| Formula | Space group | Case | Theory | Remark | Result |
|---|---|---|---|---|---|
| w-AlN | - | Ni interstitial, zero net charge | PBEsol | - | on-site force constant of Ni along the softest direction 11.1 eV/Å²; on-site IFC of Ni (intermediate axis) 15.8 eV/Å²; maximum principal value of the onsite force-constant tensor Φii of the nickel atom 15.8 eV/Å² |
| 3C-SiC | - | Ni interstitial, zero net charge | r2SCAN | - | Ni self-force constant (same in all directions) 13.9 eV/Å² |
| cubic GaAs | - | substitutional Ni impurity at the Ga site, q = -1, 2 unpaired spins | r2SCAN | - | on-site force constant of Ni along the softest direction 7.5 eV/Å²; on-site IFC of Ni (intermediate axis) 7.5 eV/Å²; maximum principal value of the onsite force-constant tensor Φii of the nickel atom 9.9 eV/Å² |
| monoclinic HfO2 | P2_1/c | Ni interstitial, defect charge of +2 | HSE06 | - | on-site force constant of Ni along the softest direction 11.1 eV/Å²; on-site IFC of Ni (intermediate axis) 35.0 eV/Å²; maximum principal value of the onsite force-constant tensor Φii of the nickel atom 38.2 eV/Å² |
| rutile SnO2 | P42/mnm | Ni on Sn's site, neutral | PBEsol | - | on-site force constant of Ni along the softest direction 20.4 eV/Å²; on-site IFC of Ni (intermediate axis) 23.6 eV/Å²; maximum principal value of the onsite force-constant tensor Φii of the nickel atom 29.2 eV/Å² |
| zincite (ZnO) | - | substitutional Ni impurity at the Zn site, q = +1, 3 unpaired spins | PBEsol | - | on-site force constant of Ni along the softest direction 13.7 eV/Å²; on-site IFC of Ni (intermediate axis) 14.1 eV/Å²; maximum principal value of the onsite force-constant tensor Φii of the nickel atom 14.1 eV/Å² |
| C | Fd-3m | substitutional Ni atom, q = -1, 3 unpaired spins | HSE06 | its small supercell probably lowers the symmetry; from a small supercell, whose images affect the defect strongly | on-site force constant of Ni along the softest direction 37.8 eV/Å²; on-site IFC of Ni (intermediate axis) 38.0 eV/Å²; maximum principal value of the onsite force-constant tensor Φii of the nickel atom 38.0 eV/Å² |
| sapphire (Al2O3) | - | substitutional Ni impurity at the Al site, q = -1, 2 unpaired spins | r2SCAN | - | on-site force constant of Ni along the softest direction 15.9 eV/Å²; on-site IFC of Ni (intermediate axis) 19.3 eV/Å²; maximum principal value of the onsite force-constant tensor Φii of the nickel atom 19.3 eV/Å² |